Calculated properties

1. CsMgBeCl<sub>5</sub> (P1, no. 1): HSE lowest optical phonon at the zone centre (negative if imaginary) 30.85 cm⁻¹
2. ordered Ta<sub>0.5</sub>Nb<sub>0.5</sub>Au (P4/mmm, no. 123), at the lattice parameters of TaNbPd<sub>2</sub>: GGA-PBEsol phonon-limited resistivity at 300 K 11.7 μΩ cm
3. Ir<sub>2</sub>PdSi<sub>2</sub> (P4/mbm, no. 127): GAM energy of formation -0.91 eV/atom
4. ScNi<sub>2</sub>Si<sub>2</sub> (I4/mmm, no. 139): OFR2 density of states within about 0.4 eV of the Fermi level 0.653 states/eV per atom
5. rhombohedral tungsten(IV) sulfide, under +3.6% shear between [11-20] and [1-100]: HSE06+D3 lowest optical phonon at the zone centre (negative if imaginary) 306.4 cm⁻¹
6. Mg<sub>2</sub>KInS<sub>4</sub> (I-42m, no. 121): LDA mean electron mass 0.27 m_e
7. Ge<sub>2</sub>Te<sub>5</sub> (C2/m, no. 12): r²SCAN mean distance from the Ge site to its 3 nearest neighbours 2.741 Å
8. ordered InP<sub>0.75</sub>Sb<sub>0.25</sub> (Pmm2, no. 25): GFN1-xTB (tight binding) volume 28.2 Å³/atom
9. In3Al2P3Sb2 (R3m), on the lattice of In3Al2P3As2: HSE computed smallest direct gap 0.469 eV
10. Ti<sub>4</sub>In<sub>3</sub> (P6/mmm, no. 191): optB86b-vdW computed band gap 0.00 eV
11. Ti<sub>2</sub>CGe MAX phase: WC volume 13.0 Å³/atom
12. Zn<sub>5</sub>HgS<sub>2</sub>Te<sub>4</sub> (P3m1, no. 156): Stillinger-Weber (force field) lowest optical phonon at the zone centre (negative if imaginary) 28.80 cm⁻¹